| Crystal | Symmetry | Case | Functional | Surface energy σ [J/m^2] |
|---|---|---|---|---|
| ZrSiS | P4/nmm | (100) surface, 7.0 Å film | PET-MAD-S 1.6 (machine-learned potential) | 1.7 |